compound; case; theory; remark; result
reaction Ru(C6H6)(chd)* → Ru(C6H6)* + chd* on Ru(0001) precovered with 10.1 H per nm²; 1.59 nm² cell, chd: 1,3-cyclohexadiene; optB88-vdW//rev-vdW-DF2; "the same calculation in rev-vdW-DF2 missed its lab check on clean surfaces' barriers; the search may have missed a lower arrangement of the layer; only an estimate, as no saddle converged"; "energy barrier for the surface reaction from the adsorbed initial state 5.13 eV; transition-state energy relative to the gas-phase reactant 3.77 eV"
α-cristobalite SiO2(101) with 4.9 single silanols per nm²; "surface O atom (bonded to Si, and to Hf of the adsorbate; 0.4 Å below the adsorbate-free surface's top heavy atom) beside the adsorbed product of the step Hf-O-H* + Hf(NMe2)4 → Hf-O-Hf(NMe2)3* + HNMe2 (earlier: HfCl4 binds at O-H and loses Cl as HCl, then H2O replaces the grafted group's Cl with OH, releasing HCl (three times)), coverage 0.61 per nm²"; HSE06 ΔSCF on r²SCAN+rVV10 geometries; "its lab check passed, but had no case like this; the product may have lower forms"; "O 1s XPS binding energy referred to the vacuum level of the surface before adsorption and calibrated to a single measured peak 537.00 eV; XPS chemical shift of O 1s from the substrate component -0.95 eV"
interstitial H in amorphous InGaZnO4 of low density (5.24 g/cm³); 168-atom sample no. 1; DFT (r2SCAN); "a learned potential made the glass; not checked against measurements; the RPA puts such levels lower in energy"; "depth of the (+1/-1) level below the conduction band edge with each charge state at its most stable site and only the hydride counted at -1 -0.63 eV; (+1/-1) charge transition level below the conduction band minimum, between the most stable site of each charge state -0.33 eV"
H–Si(100)(2×1) with one Si–H bond per dimer atom; "C atom (in C4H10AlO; bonded to 3 H and Al) of the adsorbed product of the step Si-H* + AlMe2(OiPr) → Si-AlMe(OiPr)* + CH4, surface coverage 0.85 nm⁻²"; HSE06 ΔSCF on r²SCAN+rVV10 geometries; "not checked against measurements; the product may have lower forms"; C 1s core-level shift (CLS) referenced to C coordinated by 3 H and Al in the free Al(CH3)2(OiPr) molecule -1.18 eV
amorphous Ga-Zn oxide (Ga:Zn = 1:2); "Ga atom (bonded to 4 O; 3.27 Å from the defect) at interstitial H (charge -1; as H on metal; nearest metals Zn at 1.6 Å, Zn at 1.8 Å, Ga at 2.8 Å, Ga at 2.9 Å and Ga at 3.1 Å)"; DFT (r2SCAN); "not checked against measurements; a learned potential made the glass; usually not the lowest form at this charge; without the cell's charged background, about 0.2 eV higher per unit of positive charge; with the core hole its sign may differ"; "Ga 1s XPS binding energy shift (initial-state approximation) referenced to the mean of all Ga sites in the defect-free film -0.15 eV; initial-state Ga 1s core-level binding energy shift relative to the same atom in the defect-free structure -0.23 eV"
gas-phase oxidative addition of SiH2Cl2 to Ru(CO)4 to form RuH(SiHCl2)(CO)4; -; PW6B95-D3(BJ)//ωB97X-D3(BJ); the same calculation in ωB97M-V missed its lab check on transition metals' reaction enthalpies; molar reaction enthalpy Δ_rH at T = 298 K -138.2 kJ mol⁻¹
intermediate species in the vapor-phase ligand exchange of HfCl4 with Al(CH3)3 producing Hf(CH3)Cl3 and Al(CH3)2Cl; in the singlet state, with the new bonds and those yet to be cleaved; PBE0-D3(BJ)//ωB97X-D3(BJ); not checked against measurements; ΔH(298 K) relative to separated reactants -75.2 kJ mol⁻¹
tetragonal (P42/nmc) HfO2 doped with W on 12.5% of the cation sites and charge-compensating vacancies on 6.25% of the cation sites; stress-free, Hf26W4O64 SQS supercell, one configuration; r²SCAN+rVV10; the tetragonal cell is distorted, and is tetragonal only on average; "mean BEC of W 6.61 e; mean BEC of Hf 5.32 e; mean BEC of O -2.57 e"
Si0.75Ge0.25(001)-2×1 with Cl surface coverage, in-plane lattice constant fixed to that of Si (ε = −1.0%); "reaction SiH4(g) + Cl* → H* + SiH3Cl(g) (exchange with a surface group; the two bonds swap partners) at a surface Si atom, lateral cell area of 2.36 nm²"; ωB97M-V//r²SCAN+rVV10; "not checked against measurements; includes a rearrangement after desorption; one random arrangement of the alloy"; overall barrier height, largest energy difference between any state and a later, higher one, counting desorption 1.63 eV
Cu substituting for Mo in free-standing monolayer 2H-MoS2; -; dielectric-dependent range-separated hybrid r²SCAN; such values missed their lab check; "E(-1/-2) - E_VBM 2.76 eV; E_CBM - E(-1/-2) -0.01 eV; vacuum-aligned ε(-1/-2) -3.90 eV"
dissociative attachment process e + MgClI → Cl + MgI⁻ in the gas phase; -; CCSD(T)//ωB97X-D3(BJ); not checked against measurements; thermodynamic threshold (T = 0 K) 2.93 eV
amorphous Al2O3 with 7.2 OH per nm²; "Si atom (in C2H6ClSi; bonded to 2 C and Cl, and to O of the surface) of reacted SiMe2Cl2 (split into C2H6ClSi (on O) and Cl (with no bond to the surface)), coverage 0.90 per nm²"; HSE06 ΔSCF on r²SCAN+rVV10 geometries; "not checked against measurements; one small patch, and a learned potential made the glass; the surface is metastable, as it has a lower form; other products may be lower"; core-level Si 2p3/2 binding-energy shift (relative to Si bonded to 2 C and 2 Cl in gaseous SiMe2Cl2) -0.85 eV